Calculated properties

Formula & Symmetry & Case & Theory & Remark & Result \\
\hline
AlN & - & H interstitial paired with substitutional B on the Al site (Hᵢ–B_{Al}), total magnetic moment 1 μB for q = 0 and 0 μB for q = -1, metastable configuration at q = -1 & HISS & one charge is never the lowest (negative U); such values missed their lab check & relaxation energy (charge 0, from the geometry of charge -1) 1.48 eV; Huang Rhys factor (charge 0, from the geometry of charge -1) 23; effective phonon energy (charge 0, along the 0/-1 configuration coordinate) 62 meV; relaxation energy (charge -1, from the geometry of charge 0) 1.24 eV; Huang Rhys factor (charge -1, from the geometry of charge 0) 16; effective phonon energy (charge -1, along the 0/-1 configuration coordinate) 71 meV \\
zinc-blende SiC & - & substitutional Sc on the Si site (Sc_{Si}), N↑ − N↓ equivalent to 0 μB at q = +1 and 1 μB at q = 0 & HISS & the spin is unsure; may be a broken-symmetry spin state; such values missed their lab check & relaxation energy (charge +1, from the geometry of charge 0) 0.50 eV; Huang Rhys factor (charge +1, from the geometry of charge 0) 8.9; effective phonon energy (charge +1, along the +1/0 configuration coordinate) 51 meV; relaxation energy (charge 0, from the geometry of charge +1) 0.55 eV; Huang Rhys factor (charge 0, from the geometry of charge +1) 9.6; effective phonon energy (charge 0, along the +1/0 configuration coordinate) 52 meV \\
wurtzite GaN & P63mc & As on N's site next to interstitial N, net spin 0 μB at charge +3 and 1 μB at charge +2 & DD-r2SCAN & it has rearranged away from the named sites; one charge is never the lowest (negative U); such values missed their lab check & relaxation energy (charge +3, from the geometry of charge +2) 1.64 eV \\
m-ZrO₂ & - & N interstitial (Nᵢ), total magnetic moment 0 μB for q = +5 and 1 μB for q = +4, metastable configuration at q = +5 & HISS & a lower electronic state was found; one charge is never the lowest (negative U); an unsure charge correction; such values missed their lab check & relaxation energy (charge +5, from the geometry of charge +4) 1.83 eV; Huang Rhys factor (charge +5, from the geometry of charge +4) 34; effective phonon energy (charge +5, along the +5/+4 configuration coordinate) 50 meV; relaxation energy (charge +4, from the geometry of charge +5) 1.65 eV; Huang Rhys factor (charge +4, from the geometry of charge +5) 31; effective phonon energy (charge +4, along the +5/+4 configuration coordinate) 50 meV \\